Simulation summary

Ge6S5Se (P-3m1) was studied in r2SCAN, where its lowest zone-center optical phonon frequency (negative if imaginary) equals -141.6 cm^-1.

AgCuSb (F-43m) was studied in PBEsol, where its enthalpy of formation equals 0.0 eV atom⁻¹.